Calculated properties

Within harmonic transition-state theory on RPBE//rev-vdW-DF2, the reaction Ni(EtCp)2* → Ni(EtCp)* + (EtCp)* on Al/Ni-terminated NiAl(110) precovered with 7.3 CH3 per nm² (1.64 nm² cell) (remark: the barrier may be too high, as the path starts above the reactants' lowest state; a lower path, on which other bonds change too, may exist; may be too fast, as any rise to the separated fragments isn't counted) is found to have a log10 of the reactive sticking coefficient at 300 °C, neglecting site blocking by the layer of -43.0. the formation of 2 NH2* from N2H4* on Rh(211) at a precoverage of 2.8 CH2CHCH2 nm⁻² (1.07 nm² surface supercell) was studied in harmonic transition-state theory on optB88-vdW//rev-vdW-DF2 (remark: the same calculation in rev-vdW-DF2 missed its lab check on clean surfaces' barriers; any barrier to entering the layer is left out), where its log10 of the reactive sticking coefficient at 300 °C, neglecting site blocking by the layer equals 0.0.